[r2SCAN with spin–orbit coupling] Fe5B2P [I4/mcm]: orbital moment μL of B for spins parallel to the c axis = -0.002 Bohr magnetons, orbital moment μL of P for spins parallel to the c axis = -0.003 Bohr magnetons, orbital moment of B for a-axis magnetisation = -0.003 Bohr magnetons, orbital moment of P for a-axis magnetisation = -0.001 Bohr magnetons
[DFT (r2SCAN)] Sc5Pt4Au [P4/mmm]: principal EFG component Vzz at the Au site = 5.12 ×10²¹ V/m², Au-site field-gradient asymmetry parameter = 0.00, magnitude of e²qQ/h at the Au site = 67.7 MHz, highest nuclear quadrupole resonance frequency of gold = 33.8 MHz
[DFT (r2SCAN)] MgPtCu2 [I-4m2]: principal EFG component Vzz at the Pt site = 8.57 ×10²¹ V/m², Pt-site field-gradient asymmetry parameter = 0.00
[HSE06 with spin–orbit coupling] cubic perovskite CsCaBr3 [Pm-3m], electrons: Seebeck coefficient (1e+18 cm⁻³ doping, 900 K) = -525 μV K⁻¹, Seebeck coefficient (1e+19 cm⁻³ doping, 900 K) = -331 μV K⁻¹, Seebeck coefficient (1e+20 cm⁻³ doping, 900 K) = -176 μV K⁻¹, Seebeck coefficient (1e+21 cm⁻³ doping, 900 K) = -117 μV K⁻¹
[DFT (r2SCAN)] La2Rh3AuSb4 [P-4m2]: principal EFG component Vzz at the Au site = -7.64 ×10²¹ V/m², Au-site field-gradient asymmetry parameter = 0.00
[DFT (r2SCAN)] IrPtB [P21/m], 193Ir nuclear gamma resonance (NGR) spectrum: QS(Ir) = -1.17 mm/s, principal EFG component Vzz at the Ir site = -7.52 ×10²¹ V/m², Ir-site field-gradient asymmetry parameter = 0.22
[r2SCAN+rVV10 with HSE06 band edges] Bi2WO4(TeO3)2 [C2/c], bismuth-site tin (SnBi): emission FWHM at room temperature for hole capture in charge state -1 = 0.57 eV
[DFT (r2SCAN)] PbAm2O2 [I4/mmm]: lowest-energy plasmon = 14.55 eV, luminous transmittance T_lum for a 10 nm thin film = 70 %
[r2SCAN+U] KCo(SeO4)2 [P-3]: average volume per atom = 13.9 A^3/atom
[DD-RSH-CAM] MgGeO3 [Pbca], Sb on Ge's site, site 8c at 0.04 0.73 0.65: (+1/0) donor level above the valence band = 5.14 eV, (+1/0) donor level below the conduction band = 2.00 eV, (0/-1) acceptor level above the valence band = 5.53 eV, (0/-1) acceptor level below the conduction band = 1.61 eV
[hybrid DFT (HSE06)] Cu3PSe4 [I-42m], copper-site chromium (CrCu), 4d site at (0, 0.5, 0.25): (+1/0) donor level above the valence band = 0.49 eV, (+1/0) donor level below the conduction band = 0.46 eV
[r2SCAN with spin–orbit coupling] ZrMoO4 [I41/amd]: anisotropy constant K = 0.43 MJ/m³, magneto-crystalline anisotropy energy E_MCA = 0.17 meV per magnetic atom, magnetocrystalline anisotropy field μ₀H_A = 2.9 T, magnetic hardness parameter κ = 1.99, theoretical (BH)_max = 27 kJ/m³
[r2SCAN with spin–orbit coupling] Ni2PdCu6 [P-6m2]: anisotropy constant K = 0.010 MJ/m³, magneto-crystalline anisotropy energy E_MCA = 0.0033 meV per magnetic atom
[DFT (r2SCAN)] AuZn11In [C2/m]: principal EFG component Vzz at the Au site = -15.5 ×10²¹ V/m², Au-site field-gradient asymmetry parameter = 0.79, magnitude of e²qQ/h at the Au site = 205 MHz, highest nuclear quadrupole resonance frequency of gold = 113 MHz
[r2SCAN with spin–orbit coupling] Ti3GaC2 [P63/mmc] (remark: The undoped crystal's own electrons and holes change the coefficient by 10 μV/K or more up to 10²¹ per cm³ at 300 K, up to 10²¹ at 600 K and up to 10²¹ at 900 K, and the second set's often at heavier doping and lower temperature too. Those values hang on the overlap, and on giving electrons and holes the same relaxation time. r2SCAN can close a real gap. HSE06 gives these bands no gap): intrinsic electrical conductivity in the c direction divided by the relaxation time at room temperature = 62 ×10¹⁸ per Ω m s, intrinsic electrical conductivity in the c direction divided by the relaxation time at 600 K = 66 ×10¹⁸ per Ω m s, intrinsic electrical conductivity in the c direction divided by the relaxation time at 900 K = 71 ×10¹⁸ per Ω m s
[r2SCAN with spin–orbit coupling] V2Ni6Ru [C2/m]: orbital moment of V with magnetisation in the [−0.07 0 1] direction = -0.006 Bohr magnetons, orbital moment of Ru with magnetisation in the [−0.07 0 1] direction = 0.020 Bohr magnetons, Ru orbital moment for magnetization along the b axis = 0.016 Bohr magnetons
[DFT (r2SCAN)] NiPt3 [P-6m2]: D(EF) = 0.88 per eV per atom
[r2SCAN with HSE06 band edges] BaMg3TiN4 [Cm], barium-site potassium (KBa), at the allowed chemical potentials that minimize its formation energy (remark: further charges may be stable): formation energy with the Fermi level at midgap = 0.88 eV
[HSE06 with spin–orbit coupling] Ag2SiP2 [I-42d]: intrinsic Seebeck coefficient at room temperature with DOS scattering = -66 μV K⁻¹
[DFT (r2SCAN)] La3Ga5O12 [Ia-3d], at 300 K: lattice contribution to the thermal conductivity = 7.0 W/m-K, lattice thermal conductivity including grain-boundary scattering (100 nm grains) = 3.1 W/m-K, thermal diffusivity of the lattice = 2.7 mm²/s
[r2SCAN with spin–orbit coupling] CrAl3 [I4/mmm]: anisotropy constant K = -0.14 MJ/m³, magneto-crystalline anisotropy energy E_MCA = -0.052 meV per magnetic atom
[DFT (r2SCAN)] KNiIrF6 [Imma], 193Ir Mössbauer spectrum: QS(Ir) = 1.47 mm/s, principal EFG component Vzz at the Ir site = 9.37 ×10²¹ V/m², Ir-site field-gradient asymmetry parameter = 0.29
[DFT (r2SCAN)] CoPt2 [I4/mmm]: principal EFG component Vzz at the Pt site = 7.23 ×10²¹ V/m², Pt-site field-gradient asymmetry parameter = 0.00
[HSE06 with spin–orbit coupling] Pd(SO4)2 [C2/m], holes (remark: The holes are so heavy that they may hop rather than move in bands, which the calculation assumes): Seebeck coefficient (1e+18 cm⁻³ doping, 600 K) = 838 μV K⁻¹, Seebeck coefficient (1e+19 cm⁻³ doping, 600 K) = 640 μV K⁻¹, Seebeck coefficient (1e+20 cm⁻³ doping, 600 K) = 442 μV K⁻¹, Seebeck coefficient (1e+21 cm⁻³ doping, 600 K) = 248 μV K⁻¹
[DFT (r2SCAN)] Pd9AuAl2 [P4/mmm], 197Au nuclear gamma resonance (NGR) spectrum: QS(Au) = 0.38 mm/s, principal EFG component Vzz at the Au site = 3.61 ×10²¹ V/m², Au-site field-gradient asymmetry parameter = 0.00
[DFT (r2SCAN)] CsMo6Se7 [R-3]: shear modulus G = 10.0 GPa, modulus of elasticity = 27.3 GPa, Ranganathan–Ostoja-Starzewski anisotropy index = 11
[DFT (r2SCAN)] Sr2AuAl7 [P4mm], 197Au nuclear gamma resonance (NGR) spectrum: QS(Au) = -1.62 mm/s, principal EFG component Vzz at the Au site = -15.3 ×10²¹ V/m², Au-site field-gradient asymmetry parameter = 0.00
[r2SCAN with spin–orbit coupling] Bi4VTe7 [P-3m1]: magneto-crystalline anisotropy energy E_MCA = -0.17 meV per magnetic atom
[r2SCAN+rVV10] La2AuN [Pnma]: principal EFG component Vzz at the Au site = -11.4 ×10²¹ V/m², Au-site field-gradient asymmetry parameter = 0.81, magnitude of e²qQ/h at the Au site = 151 MHz, highest nuclear quadrupole resonance frequency of gold = 83.3 MHz
[hybrid DFT (HSE06)] a-AlN (atomic ratio Al:N = 50:50), aluminum-site iridium (IrAl) (remark: this method missed its lab check in oxides; a learned potential made the glass): trap level σ over sites (vertical transition +2 → +1, energies from Ev) = 0.31 eV, trap level σ over sites (vertical transition +1 → 0, energies from Ev) = 0.37 eV, trap level σ over sites (vertical transition 0 → +1, energies from Ev) = 0.40 eV, trap level σ over sites (vertical transition 0 → -1, energies from Ev) = 0.39 eV, trap level σ over sites (vertical transition -1 → 0, energies from Ev) = 0.35 eV, trap level σ over sites (vertical transition -1 → -2, energies from Ev) = 0.58 eV
[DFT (r2SCAN)] Sc3FeAl3Ge2 [P-62m] (remark: The state that began with all its spins parallel has lost its moments, and lies 52 meV per spin above this order in r2SCAN, which is far less than parallel spins do in the model. So its spins don't follow the model, and none of these values can be relied on): Néel temperature = 118 K, velocity of the slowest spin waves = 29 km s⁻¹
[r2SCAN with HSE06 band edges] α-Si3N4, silicon-site rhenium (ReSi), 6c site (0.08, 0.51, 0): number of unpaired electrons in the +3 charge state = 0.00